Calculated properties

the transition state of the gas-phase reaction MoO2Br2 + Si(OH)3(Si(OH)3) → MoO2(Si(OH)3)Br + SiBr(OH)3 (singlet path; second reactant: a molecular model of an oxygen vacancy, which is an Si-Si bond; surface modeled: silica) was studied in ωB97X-V (remark: another of the model's groups binds in the highest saddle, which may lie too low), where its length of the forming Si–Br bond equals 2.66 Å and its Mayer's bond order for the nascent silicon-bromine bond equals 0.42.